At the hybrid DFT (HSE06) level, a Ge_Ga center (4-fold site) in Ca2Ag4ZnGa3 [No. 21] (substituted fraction x = 1/9) shows an electronic DOS in a window of about ±0.4 eV centered on the Fermi energy of 0.383 states/eV per atom.
At the hybrid DFT (HSE06) level, CuIn2 [No. 142] shows an electronic DOS in a window of about ±0.4 eV centered on the Fermi energy of 0.257 states/eV per atom.
According to DFT-PBEsol, NbFe2Pd9 [No. 123] (remark: not the ground state) has an electronic DOS in a window of about ±0.4 eV centered on the Fermi energy of 0.881 states/eV per atom, a spin polarization near E_F of -44.34 % and a largest local spin magnetic moment μ_spin of 3.414 μB.
According to GFN1-xTB (tight binding), Ti4O5 [No. 87] has an electronic DOS in a window of about ±0.4 eV centered on the Fermi energy of 2.186 states/eV per atom.
At the hybrid DFT (HSE06) level, a neutral V_Mg center (next to 12 Mg) in Mg14CuAl [No. 187] (periodic cell with 48 atoms) shows an electronic DOS in a window of about ±0.4 eV centered on the Fermi energy of 0.300 states/eV per atom.
According to HISS, a neutral C vacancy in Ti3CAsN [P-3m1] (48-atom cell) has an electronic DOS in a window of about ±0.4 eV centered on the Fermi energy of 0.300 states/eV per atom.
At the r2SCAN+SOC level, a neutral Au_Pt center (next to 4 Cu and 8 Pt) in Pt4AuCu [No. 123] (periodic cell with 24 atoms) shows an electronic DOS in a window of about ±0.4 eV centered on the Fermi energy of 0.872 states/eV per atom.
According to SG4, Ca2Zn4Al3Sn [C222] has an electronic DOS in a window of about ±0.4 eV centered on the Fermi energy of 0.264 states/eV per atom and a ΔE_mix vs. I4/mmm CaZn2Al2 and I4/mmm CaZn2Sn2 of -7.120 meV/atom.